SiSn (#160) by DFT-PBEsol => calculated E_gap 0.33 eV
GeSi2N4 (P21/m), -1.6% uniaxial strain along [010] by HSE06@PBE => calculated E_gap 5.34 eV
Pb5Cl2Br8 (P4/n), on the lattice of Ba5Cl2Br8 by DFT-PBE => calculated E_gap 2.65 eV
Al2O3 (R3m) by DFT-PBE => calculated E_gap 3.98 eV [experiment: Al2O3 (α, R-3c): band gap = 8.8 eV (direct)]